{"compound": "A-type dysprosium sesquioxide", "method": "DFT (r2SCAN)", "average QTAIM atomic volume of Dy [Å³]": 13.5, "average QTAIM atomic volume of O [Å³]": 13.4}
{"compound": "TlMoHBr6", "space_group": "C2", "method": "r²SCAN+U+rVV10", "m_e* (DOS) [m_0]": 11, "effective density of states at the conduction band edge at 300 K [per cm³]": 9.5e+20, "ΔE to next CB (same spin) [eV]": 2.05, "hole effective mass [m_0]": 4.0, "density of states effective mass of holes [m_0]": 5.5, "effective density of states in the valence band at 300 K [per cm³]": 3.2e+20}
{"compound": "A15 V3Pd", "method": "DFT (r2SCAN)", "free-carrier plasma frequency [eV]": 2.42, "rms Fermi velocity ⟨v_F²⟩^(1/2) [×10⁵ m/s]": 1.95, "product of electrical resistivity ρ and carrier mean free path λ [×10⁻¹⁶ Ω m²]": 17.9}
{"compound": "Mg8PdIn2", "space_group": "Immm", "method": "DFT (r2SCAN)", "⟨q_Bader⟩(Mg) [e]": 1.39, "⟨q_Bader⟩(Pd) [e]": -4.75, "⟨q_Bader⟩(In) [e]": -3.19}
{"compound": "Ba2YNpO6", "space_group": "C2/m", "method": "DFT (r2SCAN)", "net magnetization [Bohr magnetons per atom]": 0.00}
{"compound": "CuMnIn2Te4", "space_group": "I-42m", "method": "r²SCAN+rVV10", "Cu 3d projected DOS at the Fermi level (states/eV per Cu atom)": 0.055, "Mn 3d projected DOS at the Fermi level (states/eV per Mn atom)": 0.79, "In 5s projected DOS at the Fermi level (states/eV per In atom)": 0.45, "In 5p projected DOS at the Fermi level (states/eV per In atom)": 0.12, "Te 5s projected DOS at the Fermi level (states/eV per Te atom)": 0.032, "Te 5p projected DOS at the Fermi level (states/eV per Te atom)": 0.25}
{"compound": "Ni2InSe3", "space_group": "P-3m1", "method": "DFT (r2SCAN)", "heat of formation [eV/atom]": -0.41}
{"compound": "Fe2CrCl8", "space_group": "Cm", "method": "hybrid DFT (HSE06)", "calculated E_gap [eV]": 1.26}
{"compound": "CaAl2Se4", "space_group": "P4/nbm", "method": "r²SCAN+rVV10", "electron occupation of the 3p subshell per aluminum atom": 1.7, "electron occupation of the 4p subshell per selenium atom": 4.8, "centre of gravity of the occupied Se 4p states with respect to the top of the valence band [eV]": -1.95}
{"compound": "Hf(SeO3)2 (hafnium(IV) selenite)", "space_group": "R3", "method": "r²SCAN+rVV10", "ΔE(VB1–VB2) [eV]": 0.88}
{"compound": "AgPu2O8", "space_group": "C2/m", "method": "DFT (r2SCAN)", "energy separation to the next valence band of the same spin [eV]": 0.13}
{"compound": "InS", "space_group": "Pnnm", "method": "DFT (r2SCAN)", "electron occupation of the 5s subshell per indium atom": 1.1, "centre of gravity of the occupied In 5s states with respect to the top of the valence band [eV]": -5.03, "electron occupation of the 5p subshell per indium atom": 1.6, "electron occupation of the 3p subshell per sulfur atom": 4.6, "centre of gravity of the occupied S 3p states with respect to the top of the valence band [eV]": -2.44}